First-principles data

crystal; symmetry; theory; result
Ag3NiNbO5; P-1; r2SCAN+U; "crystallographic density Dx 6.73 g/cm^3; formation energy with respect to competing phases 12 meV atom⁻¹"
Co2IrMn; Cmcm; r2SCAN; "crystallographic density Dx 11.93 g/cm^3; formation energy with respect to competing phases 94 meV atom⁻¹; cohesion energy 5.09 eV/atom; density of states at the Fermi level 0.42 per eV per atom"